First-principles data

LAK on r²SCAN geometries gives a Ga atom (bonded to 4 O; 3.28 Å from the defect) at interstitial H (charge +1; as a hydroxyl; nearest metals Zn at 2.5 Å, In at 2.8 Å, In at 2.8 Å, Ga at 3.0 Å and In at 3.1 Å) in amorphous InGaZnO4 quenched at 270 K/ps (remark: such values missed their lab check; a learned potential made the glass) a quadrupole interaction constant C_Q of the ⁷¹Ga nucleus of 18.9 MHz.